YRuPO (P4/nmm), +0.5% biaxial strain in the (001) plane; HSE06; electronic density of states near the Fermi level (within about 0.2 eV): 0.230 states/eV per atom
VN4 (P-1); r2SCAN (remark: not the ground state); electronic density of states near the Fermi level (within about 0.2 eV): 0.224 states/eV per atom; electron spin polarization in an energy window around E_F: 6.50 %; largest atomic spin magnetic moment: 1.861 Bohr magnetons
Cu3ZnAl2 (P4/mmm); PBEsol; electronic density of states near the Fermi level (within about 0.2 eV): 0.217 states/eV per atom; relative total energy (Immm phase taken as zero): 4.06 meV per atom
TiPtSn (P63/mmc); LDA; electronic density of states near the Fermi level (within about 0.2 eV): 0.834 states/eV per atom
Pd5ZnSb (P4/mmm); LDA (remark: doubtful); electronic density of states near the Fermi level (within about 0.2 eV): 0.491 states/eV per atom
AuPTe (Cm), -2.4% uniaxial strain parallel to [010]; WC (remark: doubtful: the k-mesh, or the interpolation on it, may be too coarse); electronic density of states near the Fermi level (within about 0.2 eV): 0.317 states/eV per atom
Ti2GaC (R3m), -1% uniaxial strain parallel to [1-100]; HSE06; electronic density of states near the Fermi level (within about 0.2 eV): 0.220 states/eV per atom; Fermi-surface average of v_F: 6.029 10⁵ m/s; strain energy: 1.321 meV per atom; uniaxial tensile stress (negative in compression): -3.188 GPa
Ca2N2S (C2/c), pressurized to 2 GPa; MS-PBEl; electronic density of states near the Fermi level (within about 0.2 eV): 0.466 states/eV per atom
RuCu3Al (I4mm); PBEsol+SOC; electronic density of states near the Fermi level (within about 0.2 eV): 0.699 states/eV per atom
Pt2In (P6_3/mmc), pressurized to 15 GPa; HSE06; electronic density of states near the Fermi level (within about 0.2 eV): 0.203 states/eV per atom
HfCo2Ni2Al3 (P-4m2), on the lattice of HfCo2Ni2Ga3; TASK; electronic density of states near the Fermi level (within about 0.2 eV): 0.675 states/eV per atom
Os2Ir (C2/m), in the Fe2Ir lattice; LDA (remark: doubtful: a control may not isolate what it is meant to, or may not be quite as described); electronic density of states near the Fermi level (within about 0.2 eV): 0.694 states/eV per atom
RuO2 (C2/m), +1% biaxial strain in the (001) plane; PBEsol; electronic density of states near the Fermi level (within about 0.2 eV): 0.545 states/eV per atom; strain energy: 1.466 meV per atom; mean biaxial stress (tension positive): 2.266 GPa
Ti3Pb (Cmcm); PBEsol; electronic density of states near the Fermi level (within about 0.2 eV): 1.052 states/eV per atom
Hf5Bi2N3 (R-3m); vdW-DF2; electronic density of states near the Fermi level (within about 0.2 eV): 0.533 states/eV per atom
TiGe (P-6m2), in the SnGe lattice; PBEsol; electronic density of states near the Fermi level (within about 0.2 eV): 1.267 states/eV per atom; Fermi-surface average of v_F: 1.483 10⁵ m/s; electron spin polarization in an energy window around E_F: 7.42 %; largest atomic spin magnetic moment: 0.971 Bohr magnetons
Pt5Ge (Cmmm); PBEsol; electronic density of states near the Fermi level (within about 0.2 eV): 0.898 states/eV per atom
Hf3Mn2Co2 (C2/m); PBEsol; electronic density of states near the Fermi level (within about 0.2 eV): 0.958 states/eV per atom; electron spin polarization in an energy window around E_F: -14.00 %; largest atomic spin magnetic moment: 3.139 Bohr magnetons
TiV2Cr (Immm); HSE06; electronic density of states near the Fermi level (within about 0.2 eV): 0.910 states/eV per atom; Fermi-surface average of v_F: 3.536 10⁵ m/s
ZrTl6 (Fm-3m); WC (remark: doubtful); electronic density of states near the Fermi level (within about 0.2 eV): 0.497 states/eV per atom
Ir2Pt3Ni2 (R3m), in the Co2Pt3Ni2 lattice; PBEsol; electronic density of states near the Fermi level (within about 0.2 eV): 1.375 states/eV per atom; electron spin polarization in an energy window around E_F: -13.77 %; largest atomic spin magnetic moment: 0.405 Bohr magnetons
Sr2Pd2Ag (C2/c); r2SCAN; electronic density of states near the Fermi level (within about 0.2 eV): 0.306 states/eV per atom; Voigt–Reuss–Hill shear modulus: 20.99 GPa; aggregate Young's modulus Y (VRH): 55.83 GPa; relative total energy (Immm phase taken as zero): 9.08 meV per atom; Hill-averaged Poisson ratio: 0.330; polycrystalline longitudinal elastic wave velocity v_l: 3.500 km s⁻¹
TiPt5P (P4/mmm), +1% biaxial strain in the (001) plane; PBEsol; electronic density of states near the Fermi level (within about 0.2 eV): 0.642 states/eV per atom; strain energy: 3.278 meV per atom; mean biaxial stress (tension positive): 3.245 GPa
ZrTa3Pt2Ge4 (Cm), -1% uniaxial strain parallel to [001]; HSE12+SOC; electronic density of states near the Fermi level (within about 0.2 eV): 0.270 states/eV per atom
Cu6Pd2BiSb (P-6m2); PBEsol (remark: doubtful); electronic density of states near the Fermi level (within about 0.2 eV): 0.352 states/eV per atom
Al3As2Sb (Immm); MVS; electronic density of states near the Fermi level (within about 0.2 eV): 0.220 states/eV per atom
Pt2Cu3Au3 (Pm), Pm order with 43% unlike pairs; TM; electronic density of states near the Fermi level (within about 0.2 eV): 0.405 states/eV per atom
Na5CuN2 (I4/mmm), +0.5% uniaxial strain along [001]; LDA; electronic density of states near the Fermi level (within about 0.2 eV): 0.390 states/eV per atom; strain energy: 0.152 meV per atom; uniaxial tensile stress (negative in compression): 0.608 GPa
NiAl2 (Fm-3m), in the PdAl2 lattice; PBEsol; electronic density of states near the Fermi level (within about 0.2 eV): 0.480 states/eV per atom; Fermi-surface average of v_F: 8.458 10⁵ m/s; largest atomic spin magnetic moment: 0.000 Bohr magnetons; Hill-averaged Poisson ratio: 0.236; polycrystalline longitudinal elastic wave velocity v_l: 5.725 km s⁻¹; transverse acoustic velocity v_T in polycrystalline form: 3.364 km s⁻¹
W2Co3Ag3 (Amm2), pressurized to 7.5 GPa; MS1; electronic density of states near the Fermi level (within about 0.2 eV): 0.929 states/eV per atom
Ta2WGe2 (P4/mbm), +3% biaxial strain in the (001) plane, other dimensions held; PBEsol; electronic density of states near the Fermi level (within about 0.2 eV): 0.610 states/eV per atom; strain energy: 41.71 meV per atom; mean biaxial stress (tension positive): 13.09 GPa
Rh2CoAs (I4/mmm), on the lattice of Rh2CoSb; WC; electronic density of states near the Fermi level (within about 0.2 eV): 0.747 states/eV per atom; Fermi-surface average of v_F: 3.025 10⁵ m/s; electron spin polarization in an energy window around E_F: -14.36 %; largest atomic spin magnetic moment: 1.776 Bohr magnetons